First-principles data

With TASK, we obtain for N incorporated in place of trivalent Ge (bonded to three Ge) near the interface of the GeO2/Ge(001) stack (1.4 Å into the Ge from interface 2) (remark: one site in one model; a metastable level in HSE06; the same calculation in HSE06 missed its lab check) a thermodynamic transition level ε(0/-1) relative to the Ge valence band maximum of 0.19 eV and a thermodynamic transition level ε(-1/-2) relative to the Ge valence band maximum of 0.26 eV.